Simulation summary

gas-phase dissociative ionization e⁻ + acac → CH3CCHC(O)CH3⁺ + O + 2 e⁻, parent molecule: the neutral radical of the acetylacetonato ligand
functional: CCSD(T)//ωB97X-D3(BJ)
remark: not checked against measurements
minimum energy thermochemically required for the reaction at 0 K: 12.91 eV

the gas-phase dissociative electron attachment e⁻ + MgFCl → MgCl + F⁻
functional: B2GP-PLYP-D3(BJ)//ωB97X-D3(BJ)
remark: not checked against measurements
minimum energy thermochemically required for the reaction at 0 K: 2.56 eV

gas-phase dissociative ionization e⁻ + Ir(thd)(CO) → Ir(thd) + CO⁺ + 2 e⁻, thd: 2,2,6,6-tetramethyl-3,5-heptanedionato
functional: ωB97M-V//ωB97X-D3(BJ)
remark: not checked against measurements
minimum energy thermochemically required for the reaction at 0 K: 17.13 eV

gas-phase dissociative ionization e⁻ + 4-MeC6H4NH2 → C7H8N (SMILES Cc1ccc([NH])cc1) + H⁺ + 2 e⁻, parent molecule: 4-methylaniline
functional: B2GP-PLYP-D3(BJ)//ωB97X-D3(BJ)
remark: this method's mean absolute error is over its lab check's limit; spin-contaminated
minimum energy thermochemically required for the reaction at 0 K: 17.51 eV

the gas-phase ion-pair formation e⁻ + GaMe(SMe) → Ga(SMe)⁺ + CH3⁻ + e⁻
functional: ωB97M-V//ωB97X-D3(BJ)
remark: not checked against measurements
minimum energy thermochemically required for the reaction at 0 K: 9.33 eV

gas-phase dissociative ionization e⁻ + InH2(iPr) → InH2 + iPr⁺ + 2 e⁻
functional: B2GP-PLYP-D3(BJ)//ωB97X-D3(BJ)
remark: not checked against measurements
minimum energy thermochemically required for the reaction at 0 K: 9.63 eV

gas-phase ion-pair formation e⁻ + PGMEA → CH3CHOC(O)CH3⁺ + CH2OMe⁻ (rearranged) + e⁻, parent molecule: 1-methoxy-2-propyl acetate
functional: ωB97M-V//ωB97X-D3(BJ)
remark: not checked against measurements
minimum energy thermochemically required for the reaction at 0 K: 8.37 eV

reaction AgH(g) + e⁻ → Ag⁺(g) + H⁻(g) + e⁻
functional: PBE0-D3(BJ)//ωB97X-D3(BJ)
remark: not checked against measurements
minimum energy thermochemically required for the reaction at 0 K: 9.21 eV

gas-phase ion-pair formation e⁻ + AlH3(NCMe) → AlH3⁻ + MeCN⁺ + e⁻, NCMe: acetonitrile
functional: ωB97M-V//ωB97X-D3(BJ)
remark: not checked against measurements
minimum energy thermochemically required for the reaction at 0 K: 12.46 eV

gas-phase dissociative electron attachment e⁻ + SeMeCl → SeCl + CH3⁻
functional: PBE0-D3(BJ)//ωB97X-D3(BJ)
remark: not checked against measurements
minimum energy thermochemically required for the reaction at 0 K: 2.65 eV

gas-phase dissociative electron attachment e⁻ + TiF4(NCMe) → TiF3(NCMe) + F⁻, NCMe: acetonitrile
functional: ωB97M-V//ωB97X-D3(BJ)
remark: not checked against measurements
minimum energy thermochemically required for the reaction at 0 K: 1.90 eV

gas-phase SnH(OH)₂⁺ production via e⁻ + SnH(OH)₃ → SnH(OH)₂⁺ + OH + 2e⁻
functional: B2GP-PLYP-D3(BJ)//ωB97X-D3(BJ)
remark: not checked against measurements
minimum energy thermochemically required for the reaction at 0 K: 11.52 eV

gas-phase dissociative ionization e⁻ + GaCl2(OiPr) → GaCl2 + OiPr⁺ (rearranged) + 2 e⁻
functional: PBE0-D3(BJ)//ωB97X-D3(BJ)
remark: not checked against measurements
minimum energy thermochemically required for the reaction at 0 K: 9.18 eV

gas-phase dissociative electron attachment e⁻ + SiCpCl2 → SiCl2⁻ + Cp
functional: ωB97M-V//ωB97X-D3(BJ)
remark: not checked against measurements
minimum energy thermochemically required for the reaction at 0 K: 0.03 eV

gas-phase ion-pair formation e⁻ + SnMe(NH2)2 → SnMe(NH2)⁺ + NH2⁻ + e⁻
functional: B2GP-PLYP-D3(BJ)//ωB97X-D3(BJ)
remark: not checked against measurements
minimum energy thermochemically required for the reaction at 0 K: 8.89 eV

electron-induced dipolar dissociation of gaseous SiH₃(OH) into SiH₃⁺ and OH⁻
functional: r2SCAN-D4//ωB97X-D3(BJ)
remark: not checked against measurements
minimum energy thermochemically required for the reaction at 0 K: 11.71 eV

gas-phase dissociative electron attachment e⁻ + Ta(NtBu)(OH)3 → Ta(NtBu)(OH)2⁻ + OH
functional: PBE0-D3(BJ)//ωB97X-D3(BJ)
remark: not checked against measurements
minimum energy thermochemically required for the reaction at 0 K: 4.54 eV

the gas-phase dissociative ionization e⁻ + ScCp → Sc + Cp⁺ + 2 e⁻
functional: ωB97M-V//ωB97X-D3(BJ)
remark: not checked against measurements
minimum energy thermochemically required for the reaction at 0 K: 11.74 eV

gas-phase dissociative ionization e⁻ + Sr(allyl)2 → Sr(allyl)⁺ + allyl + 2 e⁻
functional: r2SCAN-D4//ωB97X-D3(BJ)
remark: not checked against measurements
minimum energy thermochemically required for the reaction at 0 K: 7.19 eV

electron-impact fragmentation of SeOF₃ gas into the cation SeOF₂⁺ and the atomic anion F⁻
functional: CCSD(T)//ωB97X-D3(BJ)
remark: not checked against measurements
minimum energy thermochemically required for the reaction at 0 K: 9.37 eV

gas-phase dissociative ionization e⁻ + MeCpH → MeCp + H⁺ + 2 e⁻, parent molecule: 1-methylcyclopentadiene
functional: B2GP-PLYP-D3(BJ)//ωB97X-D3(BJ)
remark: this method's mean absolute error is over its lab check's limit
minimum energy thermochemically required for the reaction at 0 K: 16.93 eV

gas-phase DEA reaction BaI₂ + e⁻ → BaI⁻ + I
functional: PBE0-D3(BJ)//ωB97X-D3(BJ)
remark: not checked against measurements
minimum energy thermochemically required for the reaction at 0 K: 2.72 eV

the gas-phase dissociative electron attachment e⁻ + SiCl(OH) → SiCl⁻ + OH
functional: B2GP-PLYP-D3(BJ)//ωB97X-D3(BJ)
remark: not checked against measurements
minimum energy thermochemically required for the reaction at 0 K: 4.10 eV

gas-phase dissociative electron attachment e⁻ + PH2(OSiMe3) → PH(OSiMe3) + H⁻
functional: B2GP-PLYP-D3(BJ)//ωB97X-D3(BJ)
remark: not checked against measurements
minimum energy thermochemically required for the reaction at 0 K: 2.64 eV

gas-phase dissociative ionization e⁻ + HfCp2(OMe)2 → HfCp(OMe)2 + Cp⁺ + 2 e⁻
functional: ωB97M-V//ωB97X-D3(BJ)
remark: not checked against measurements
minimum energy thermochemically required for the reaction at 0 K: 12.05 eV

gas-phase dissociative electron attachment e⁻ + AgMe → Ag⁻ + CH3
functional: PBE0-D3(BJ)//ωB97X-D3(BJ)
remark: not checked against measurements
minimum energy thermochemically required for the reaction at 0 K: 0.61 eV

gas-phase dissociative electron attachment e⁻ + Zr(MeCp)2Me(OMe) → Zr(MeCp)2Me⁻ + OCH3
functional: r2SCAN-D4//ωB97X-D3(BJ)
remark: not checked against measurements; a ground state's spin is unsure
minimum energy thermochemically required for the reaction at 0 K: 3.97 eV

gas-phase dissociative electron capture by Ru(allyl) producing allyl⁻ and a free Ru atom
functional: ωB97M-V//ωB97X-D3(BJ)
remark: not checked against measurements; an atom's spin-orbit lowering may be too small
minimum energy thermochemically required for the reaction at 0 K: 2.29 eV

gas-phase dissociative electron attachment e⁻ + Co(CO)2(NO)(NCMe) → Co(CO)(NO)(NCMe)⁻ + CO, NCMe: acetonitrile
functional: PBE0-D3(BJ)//ωB97X-D3(BJ)
remark: not checked against measurements
minimum energy thermochemically required for the reaction at 0 K: 0.76 eV

gas-phase ion-pair formation e⁻ + SiCl2(NMe2) → SiCl(NMe2)⁺ + Cl⁻ + e⁻
functional: PBE0-D3(BJ)//ωB97X-D3(BJ)
remark: not checked against measurements
minimum energy thermochemically required for the reaction at 0 K: 7.75 eV

electron-impact fragmentation of RuF₂(NH₂) gas into the cation RuF(NH₂)⁺ and the atomic anion F⁻
functional: r2SCAN-D4//ωB97X-D3(BJ)
remark: not checked against measurements; a ground state's spin is unsure
minimum energy thermochemically required for the reaction at 0 K: 9.30 eV

gas-phase dissociative electron attachment e⁻ + Ru(allyl)Cl(CO)2 → Ru(allyl)(CO)2⁻ + Cl
functional: ωB97M-V//ωB97X-D3(BJ)
remark: not checked against measurements
minimum energy thermochemically required for the reaction at 0 K: 1.54 eV